1. TiIrO4 in No. 109: MACE-MPA-0 (machine-learned potential) arithmetic mean of the Voigt and Reuss shear moduli 64.92 GPa, E_VRH 177.0 GPa, elastic stiffness c11 392.6 GPa, elastic stiffness c12 86.94 GPa, elastic stiffness c13 168.8 GPa, elastic stiffness c33 310.8 GPa
2. (10-11) Y4Ru2Ag surface in No. 166, film thickness 8.2 Å: HSE06 hybrid DFT (remark: doubtful: it includes the strain energy of another functional's geometry) γ_surf 1.03 J/m²
3. (001) Sr2FeO3 surface in No. 71, film thickness 12.4 Å: MVS calculated E_gap 0.00 eV
4. Mn2Zr2CGe2 in I4/mmm, (100) surface, 7.6 Å film: r2SCAN meta-GGA density of electronic states g(E) within roughly 0.2 eV on either side of the Fermi level 0.533 states/eV per atom, DOS spin polarization near E_F -13.22 %, largest atomic spin magnetic moment 3.773 μ_B
5. CaSnO3 in No. 148: HISS+SOC calculated minimum direct band gap 6.096 eV
6. chalcopyrite AgAlS2 in I-42d, Sc substituting for Ag, 1 in 8: r2SCAN meta-GGA (remark: doubtful: the moment doesn't fit the electron count, so bands are partly filled on this k-mesh) total spin magnetic moment of the cell 1.737 μ_B, largest atomic spin magnetic moment 0.830 μ_B
7. chalcopyrite CdGeP2, As_Ge defect, 1 out of 8: r2SCAN meta-GGA substitution energy 1.51 eV
8. BeTlBr3 in C2/m, (001) surface, 16.3 Å film: HISS+SOC calculated minimum direct band gap 4.785 eV